compound; symmetry; system; functional; remark; smallest-magnitude principal value of the ⁸⁹Y hyperfine tensor [MHz]; yttrium-89 principal hyperfine coupling of intermediate magnitude [MHz]; largest-magnitude principal value of the ⁸⁹Y hyperfine tensor [MHz]
cubic yttrium sesquioxide; Ia-3, #206; Hf–Hf complex (HfY–HfY), charge -1, spin 1/2, on the Y site with 6 O at a mean 2.28 Å and the Y site with 6 O at a mean 2.28 Å, about C1 symmetry, nucleus: Y with 6 O at 2.22 to 2.40 Å, 3.8 Å from the atom with the most spin; HSE06; "hardly checked against measurements for such a metal; the orbital term is left out, and may be large; the isotropic part lacks core polarization"; -23.2; -24.2; -32.9